Computed values

At the r2SCAN+rVV10 level, RbAsF6 (R-3) shows a calculated band gap Eg of 6.69 eV.
At the r2SCAN+rVV10 level, AcSn2Br7 (P21) shows a calculated band gap Eg of 2.93 eV.
According to r2SCAN, YFe4Cu2 intermetallic (No. 136) has a maximum local moment m_max of 2.91 Bohr magnetons, a μ0M of 1.23 T, a spin polarization ratio at the Fermi energy (absolute value) of 41 % and a ferromagnetic stabilization energy relative to the lowest competing magnetic order of 16 meV per magnetic atom.
At the r2SCAN level, NaAu3Sn2 (C2/c) shows a net magnetic moment μ of 0.00 μB per atom.
At the r2SCAN+rVV10 level, Li2ZnCl4 (Fd-3m) shows a calculated min. direct gap of 4.96 eV.
At the r2SCAN level, cesium potassium iron oxide (CsKFe2O4) (No. 82) shows a density ρ of 4.21 g cm⁻³, a ΔE vs. competing phases of 10 meV/atom and a cohesive energy of the solid of 4.55 eV per atom.
According to r2SCAN, Li3Sc3Ni2Sn3 (I-4m2) has an average volume per atom of 17.1 Å³ per atom.
According to r2SCAN, FrAsS2 (Cc) has a density ρ of 4.09 g cm⁻³ and a ΔE vs. competing phases of 7 meV/atom.
According to r2SCAN, ZrCu4Ag intermetallic (No. 216) has a density ρ of 9.03 g cm⁻³, a ΔE vs. competing phases of -23 meV/atom, a cohesive energy of the solid of 4.18 eV per atom and a D(EF) of 0.61 per eV per atom.
At the r2SCAN+rVV10 level, lithium barium phosphide (LiBaP) (No. 187) shows a density ρ of 3.87 g cm⁻³, a ΔE vs. competing phases of 38 meV/atom and a cohesive energy of the solid of 3.54 eV per atom.
At the r2SCAN+U level, potassium cobalt fluoride (K3CoF6) (No. 10) shows an E_f of -2.70 eV per atom.
At the r2SCAN+rVV10 level, Ba2AgBi intermetallic (No. 225) shows a bulk modulus of 31 GPa.
According to rev-vdW-DF2, GaAsTe (No. 26) has an energy of exfoliation of 14.2 meV/Å².
According to G0W0 from HSE06, CaIrO3-type Fe2O3 has a G0W0/HSE06 lowest spin-allowed direct bandgap of 2.80 eV, a spin splitting of the conduction band edge (HSE06+G0W0) of 0.23 eV, a G₀W₀(HSE06) fundamental gap of 2.61 eV and an exchange splitting of the valence band maximum from G0W0 on top of HSE06 of 0.38 eV. As measured, Fe2O3 (hematite, R-3c) has a band gap of 2.1 eV (n-type).
At the r2SCAN level, Hg2SO4 (No. 119) shows a calculated band gap Eg of 1.84 eV.
At the r2SCANh level, Zn2TcO4 (Imma) shows a calculated band gap Eg of 2.59 eV.